Calculated properties

Compound & Case & Method & Result \\
\hline
2nd TS of Ga-P scission in GaP wet etching (etchant HF, water solvent, cluster model Ga(OH)2(H2O)-PH2) & 2 further explicit waters, etchant at 1 mol/L, a path on which the metal first binds the new group; at this point: H transfer & ωB97M-V/SMD//B3LYP-D4 & Ga-P WBO (bond to leaving group) 0.78; IAO atomic charge at the Ga centre 1.22 e; leaving-phosphorus IAO charge 0.02 e \\
first intermediate of Ga–P bond scission in GaCl2(H2O)-PH2 (GaP cluster model) by HF in water & 3 further explicit waters, etchant at 1 mol/L, a path on which the metal first binds the new group; at this point: with the bond whole and a new group other than water on the metal & ωB97M-V/SMD//B3LYP-D4 & Ga-P WBO (bond to leaving group) 0.92; IAO atomic charge at the Ga centre 0.83 e; leaving-phosphorus IAO charge -0.20 e; Wiberg index of the Ga–F bond just formed 0.47 \\